DFT results

Au5Ag4Ge in P4/mmm
functional: r2SCAN+rVV10
density of states within about 0.2 eV of the Fermi level: 0.302 states/eV per atom

trigonal Ga₂AlNP₂ in No. 156
functional: BEEF-vdW
computed gap between filled and empty levels: 0.000 eV

rhombohedral CaS₂O₆ in No. 146
functional: SevenNet-l3i5+D3(BJ) (machine-learned potential)
volume: 17 Å³ per atom

MnPd4Ni4 in I4/mmm
functional: MACE-MPA-0 (machine-learned potential)
volume: 13 Å³ per atom

tetragonal indium aluminum antimonide InAlSb₂ in No. 115, neutral indium monovacancy (VIn), 32-atom cell
functional: HSE06
remark: doubtful: the cells may be in different spin or electronic states, so their differences needn't come from the stated change
computed widest gap near the Fermi level: 0.470 eV

monoclinic titanium tin platinum selenide Ti₂SnPtSe₈ in No. 12, atomically thin sheet, 2 layers
functional: HISS
electron affinity: 5.3 eV

tetragonal Sc-Zr-Zn compound ScZr₂Zn₅(100) surface in No. 139, 11.1 Å film
functional: r2SCAN
computed band gap: 0.0 eV

hexagonal Sc₁₀Sb₃As₃ in No. 189, gallium atom occupying an arsenic lattice site (GaAs), 1 in 6
functional: r2SCAN+SOC
density of states within about 0.4 eV of the Fermi level: 0.749 states/eV per atom

trigonal Ba-Mg-Au-Zn compound BaMgAu₂Zn₂(10-10) surface in No. 164, 15.6 Å film
functional: r2SCAN
mean distance to the nearest neighbour: 2.756 Å
distance between the film's outermost nuclei: 14.20 Å
shortest distance between two atoms: 2.526 Å

hexagonal TiSiC₂ in No. 186, indium atom occupying a silicon lattice site (InSi), 1 in 8
functional: r2SCAN+rVV10
remark: doubtful: it includes the strain energy of another functional's geometry
substitution energy: 3.3 eV

rhombohedral silver thallium oxide AgTlO₂(11-20) surface in No. 166, 3.4 Å film
functional: PBEsol
surface energy: 0.5 J/m²

tetragonal AuCu₂GeTe₄ in No. 121, neutral copper monovacancy (VCu), 32-atom cell, from the pure elements
functional: SG4
remark: doubtful: it includes the strain energy of another functional's geometry
defect formation energy: 0.7 eV